r²SCAN-D4//ωB97X-D3(BJ) predicts that the reaction PbOCl(g) → PbCl(g) + O(g) (remark: not checked against measurements) has a bond dissociation energy (BDE) at 0 K of 2.85 eV. HSE06 on r²SCAN+rVV10 geometries predicts that polar orthorhombic (Pca21) ZrO2 with Y on 6.25% of the cation sites and compensating vacancies on 1.56% of the O sites ((001) film at +3% biaxial strain, one quasi-random Zr30Y2O63 cell, lowest unconstrained path found for polarization reversal in 32 formula units) (remark: not checked against measurements; the path passes a structure below both polar states; its saddle is one of uniform reversal) has a polarization reversal barrier of 8.7 meV per formula unit. DFT-r2SCAN predicts that c-Ge (Fd-3m) containing 1.4×10²¹ As atoms per cm³ on lattice sites (3.12 at.%) (periodic array of neutral dopants, at the undoped r2SCAN lattice, no spin-orbit coupling, conduction band edge taken at L) (remark: not checked against measurements; the sampled k-points may miss some valleys) has a penetration of the Fermi level into the conduction band of the impurity-free host with as many electrons in a uniform positive background of 0.523 eV. DFT-HSE06 gives a water interstitial (H2O or 2 OH) in a-InGaZnO4 (low density, 5.53 g cm⁻³) (at a site beside a void where it rests at charge 0 as two hydroxyls, with O bonded to Ga at 1.94 Å, In at 2.27 Å, and O bonded to Zn at 1.94 Å, In at 2.09 Å, Fermi level at the conduction band minimum, against water vapour) (remark: a learned potential made the glass; not checked against measurements, and a related check on crystals missed; without dispersion; one site in one model) an E^f (q = 0) of -1.40 eV. transition-state theory on HSE06-D3(BJ)//r²SCAN+rVV10 gives (cyclopentadienyl)tris(dimethylamido)hafnium adsorbed on a full inhibitor layer of butylamine (bound by BuNH2 → C4H11N*; 1.7 per nm²), less one molecule per cell, on amorphous Si3N4 with surface densities of 4.3 NH2 and 4.3 NH per nm² (1.16 nm² cell) (remark: not checked against measurements; one patch of a glass that a learned potential made; the slab has a lower form; with estimated vibrations) an Arrhenius activation energy E_a,des for desorption of the intact molecule, T = 250 °C of 1.16 eV, a common logarithm of k_des in s⁻¹ for the molecularly adsorbed species leaving intact at 150 °C of 5.3, a common logarithm of k_des in s⁻¹ for the molecularly adsorbed species leaving intact at 250 °C of 8.0 and a common logarithm of k_des in s⁻¹ for the molecularly adsorbed species leaving intact at 350 °C of 9.7. RPBE//rev-vdW-DF2 predicts that the bond-breaking step that turns adsorbed Hf(NH2)Cl4 into adsorbed Hf(NH2)Cl3 plus chlorine adatom on Hf/N-terminated HfN(100) (remark: the program warned about an electronic state) has an energy barrier for the surface reaction from the adsorbed initial state of 0.72 eV. r²SCAN+rVV10 predicts that layered hexagonal (held flat) GaN with Sc on 25% of the cation sites, with the dopants confined to every second basal plane (stress-free, Ga36Sc12N48 cell) has an a of 3.425 Å and a c-axis lattice parameter of 4.537 Å. RPBE ΔSCF on r²SCAN+rVV10 geometries gives a surface Ru atom (bonded to 6 Al and 4 Ru, and to 2 C of the adsorbate; 0.1 Å above the adsorbate-free surface's top heavy atom; one of 2 alike) beside intact adsorbed benzotriazole on pristine RuAl(110) (coverage 1.00 per nm²) (remark: its lab check passed, but had no case like this; its calibration, in a metal, may not carry over) a Ru 3d5/2 BE (vs. E_F, one-point calibration to experiment) of 278.97 eV. ωB97X-V predicts that the transition state of the gas-phase protolysis WCl6 + CH3CH(CH3)OH → W(CH3CH(CH3)O)Cl5 + HCl (singlet path) has a length of the breaking W–Cl bond of 3.05 Å, a MBO of the breaking W–Cl bond of 0.43, a length of the breaking H–O bond of 1.18 Å, a MBO of the breaking H–O bond of 0.42, a length of the forming W–O bond of 2.02 Å and a Mayer bond order between the bond-forming W and O atoms of 0.74. PBEsol ΔSCF on r²SCAN geometries predicts that sulfur on a lattice site next to bismuth on a lattice site in diamond cubic Si (charge +1, atom: S with 3 Si at 2.30 Å, part of the defect) (remark: such values missed their lab check, which had only other elements; one k-point can split like atoms by about 0.3 eV; less sure, as charge may have moved towards the hole) has a S 2p core-level shift with respect to S_Si in the 0 charge state of 0.14 eV. HSE06-D3//r²SCAN+rVV10 predicts that SnCl4-adsorbed α-quartz SiO2 (0001) surface, 9.7 geminal silanol groups/nm² (coverage 0.70 per nm², intact) (remark: the same calculation in r2SCAN+rVV10 missed its lab check) has an electronic adsorption energy ΔE_ads, exothermic negative of -0.61 eV. DFT (LDA) predicts that P42/nmc ZrO2 containing 3.12% uncompensated V_O per O site (clamped to the polar phase's (001) plane at 0% biaxial strain, in its own lowest orientation, Zr32O62 cell) (remark: not checked against measurements) has a mean high-frequency relative permittivity of 6.16. HSE06 on r²SCAN+rVV10 geometries predicts that Gd-doped polar orthorhombic Hf0.5Zr0.5O2 (Pca2₁) with Gd on 6.25% of cation sites and charge-compensating vacancies on 1.56% of O sites (clamped to the polar phase's (001) plane at -3% biaxial strain, in its own lowest orientation, one quasi-random Hf15Zr15Gd2O63 cell) (remark: not checked against measurements; 4f levels left out) has a calculated bandgap energy (counting any defect levels) of 4.95 eV. r²SCAN + transition-state theory with a kT/h prefactor predicts that a threefold-coordinated Si atom bonded to two Ge and one Si close to the interface between a HfO2/SiO2 bilayer and Si0.75Ge0.25(001) epitaxially strained to Si (0.6 Å into the Si0.75Ge0.25 from interface 4, the lower (001) face of Si0.75Ge0.25 against SiO2, total charge +1, reaction: Si-H → bare Si + H in a nearby bond) (remark: one path at one site in one model; the same calculation in HSE06 missed its lab check) has a log10 k_r (s⁻¹, ZPE-corrected, T = 125 °C) of 4.7 and a log10 k_r (s⁻¹, ZPE-corrected, T = 400 °C) of 8.3. transition-state theory on HSE06-D3(BJ)//r²SCAN+rVV10 predicts that tetrakis(dimethylamido)hafnium adsorbed on a full inhibitor layer of ethanol (bound by EtOH + OH* → C2H5O* + H2O; 4.1 per nm²) on a-TiO2 (4.1 OH/nm²) (1.46 nm² cell) (remark: not checked against measurements; one patch of a glass that a learned potential made; with estimated vibrations) has an Arrhenius activation energy E_a,des for desorption of the intact molecule, T = 250 °C of 1.59 eV, a common logarithm of k_des in s⁻¹ for the molecularly adsorbed species leaving intact at 150 °C of 4.0, a common logarithm of k_des in s⁻¹ for the molecularly adsorbed species leaving intact at 250 °C of 7.6 and a common logarithm of k_des in s⁻¹ for the molecularly adsorbed species leaving intact at 350 °C of 10.1. DFT-r2SCAN predicts that sulfur substituting for oxygen next to carbon substituting for oxygen in monoclinic HfO2 (space group P2_1/c) (charge -2, at a 4-fold site of O and a 3-fold site of O, C1 symmetry) has an interatomic distance d_C–Hf from the defect C, averaged over 4 adjacent Hf atoms of 2.121 Å and a net integrated spin magnetization of 0 μB. LAK on r²SCAN geometries gives an In atom (bonded to 5 O and 1 H; to 6 O without the defect; 1.87 Å from the defect) at an O vacancy holding one H (charge +1; as H on metal; the missing O was bonded to 3 In and 1 Zn; nearest metals Zn at 2.0 Å, In at 2.1 Å, In at 2.2 Å, In at 2.7 Å and Zn at 2.8 Å) in In-Zn-O in the amorphous phase (In:Zn at. ratio 1:3) (remark: such values missed their lab check, which had only other elements; a learned potential made the glass) a C_Q (e²qQ/h) of ¹¹⁵In of -217 MHz. LAK on r²SCAN geometries predicts that an O atom (bonded to 2 Ga and 1 Zn at 1.82 to 2.00 Å) in amorphous mixed oxide of indium, gallium and zinc in the atomic proportions 1:2:1 (defect-free, quenched sample 2) (remark: such values missed their lab check; a learned potential made the glass) has a NQCC C_Q for ¹⁷O of -3.89 MHz. scalar-relativistic MP2 predicts that the V + Au system (two neutral atoms in free space) (lowest electronic state found, head-on collision, by centre-of-mass energy) (remark: not checked against measurements) has a distance of closest approach at 3000 eV of 0.4612 Å. rev-vdW-DF2 gives Ir(111) with adsorbed CH3CC(O)CCHCHC a shortest C-Ir distance (adsorbate C, surface Ir) of 1.99 Å, a longest C-C bond length in the adsorbate of 1.51 Å and a d_C–O of the adsorbed species of 1.23 Å. r²SCAN-D4//PBE0-D3(BJ) gives the gas-phase reaction ZrF(NMe2)3 → Zr(NMe2)3 + F (remark: not checked against measurements) a bond dissociation enthalpy at 298 K of 654.1 kJ mol⁻¹. DFT-r2SCAN predicts that the Σ9 (111)/(-1-15)[1-10] asymmetric tilt grain boundary in fluorite NiSi2 (remark: not checked against measurements; a lower structure may exist) has a work of separation of the interface of 2.19 J m⁻². RPBE//rev-vdW-DF2 gives the reaction NH3* → NH2* + H* on Al/Sc-terminated Al3Sc(111) an energy barrier for the surface reaction from the adsorbed initial state of 1.39 eV and a transition-state energy relative to the gas-phase reactant of 0.74 eV. DFT-r2SCAN gives vanadium substituting for indium in bixbyite In2O3 (space group Ia-3) (in its lowest form at each charge) (remark: not checked against measurements) a min eig(P_ij), elastic dipole tensor, q = +2, E_F − E_VBM = 0 (positive for expansion) of -7.5 eV, a middle of the three eigenvalues of the elastic dipole P, charge state q = +2, Fermi level pinned at the VBM, P > 0 for expansion of -7.4 eV and a P_max(q = +2, E_F = E_VBM), largest eigenvalue of the elastic dipole tensor (positive = expansion) of -3.9 eV.